Simulation summary

## LuAlO$_{3}$ in C2/m, at 4 GPa
DFT (PBE) results
remark: doubtful
hole mass (harmonic mean over directions): 1.253 m_e

## Mg2GeSiO6 in R3
r²SCAN+D3(BJ) results
hole mass (harmonic mean over directions): 2.241 m_e

## MgCdZn$_{2}$O$_{4}$ in P3m1, (11$\bar{2}$0) in-plane biaxial strain of -1%
DFT (PBE) results
hole mass (harmonic mean over directions): 0.775 m_e

## Ga2PAs in Pm, +2.4% biaxial strain in the (010) plane
DFT-LDA results
hole mass (harmonic mean over directions): 0.114 m_e
energy relative to the unstrained cell: 12.56 meV/atom
mean in-plane stress, positive in tension: 4.008 GPa

## HfSe$_{2}$ in I$\bar{4}$2d
DFT (PBEsol) results
remark: doubtful
hole mass (harmonic mean over directions): 2.146 m_e

## AlVO$_{4}$ in Cmmm
PW91 results
remark: doubtful: the gap is so narrow that the bands may be inverted
hole mass (harmonic mean over directions): 1.767 m_e

## Cd2ZnS2Se in Imm2
TASK results
hole mass (harmonic mean over directions): 0.403 m_e

## TaNb$_{2}$VO$_{10}$ in Pm, at 1.5 GPa
DFT (PBE) results
hole mass (harmonic mean over directions): 2.366 m_e